We ran r2SCAN on HfNiRuAl (space group No. 216) and found that its plasma frequency is 4.44 eV, its rms Fermi velocity is 4.39 ×10⁵ m/s, its resistivity times mean free path is 11.8 ×10⁻¹⁶ Ω m² and its spin polarisation of current is 31 %. We ran r2SCAN on SrAu9Zn2 (space group No. 141) and found that its plasma frequency is 4.49 eV, its rms Fermi velocity is 6.79 ×10⁵ m/s, its resistivity times mean free path is 18.1 ×10⁻¹⁶ Ω m², its lowest plasma frequency is 4.28 eV, its highest plasma frequency is 4.89 eV and its resistivity times mean free path along best axis is 16.1 ×10⁻¹⁶ Ω m². When Sr2Pt4CuGe3 (space group No. 115) is calculated with r2SCAN, the plasma frequency is 4.50 eV, the rms Fermi velocity is 5.60 ×10⁵ m/s, the resistivity times mean free path is 14.0 ×10⁻¹⁶ Ω m², the lowest plasma frequency is 3.33 eV, the highest plasma frequency is 4.99 eV and the resistivity times mean free path along best axis is 11.4 ×10⁻¹⁶ Ω m². When Sc2Ir2Ga3Al (space group No. 8) is calculated with r2SCAN, the plasma frequency is 4.46 eV, the rms Fermi velocity is 4.81 ×10⁵ m/s, the resistivity times mean free path is 12.7 ×10⁻¹⁶ Ω m², the lowest plasma frequency is 4.05 eV, the highest plasma frequency is 5.05 eV and the resistivity times mean free path along best axis is 10.4 ×10⁻¹⁶ Ω m².